[transition-state theory on HSE06-D3(BJ)//r²SCAN+rVV10] amorphous SiO₂ surface with an OH density of 4.1 nm⁻², Ge2H6 adsorbed, 1.45 nm² supercell (remark: not checked against measurements; one patch of a glass that a learned potential made; the slab has a lower form): Arrhenius Ea for molecular desorption at 250 °C = 0.59 eV, log10[k_des,mol (s⁻¹)] at 150 °C = 8.6, log10[k_des,mol (s⁻¹)] at 250 °C = 10.0, log10[k_des,mol (s⁻¹)] at 350 °C = 10.9, log10[k_des,mol (s⁻¹)] at 450 °C = 11.5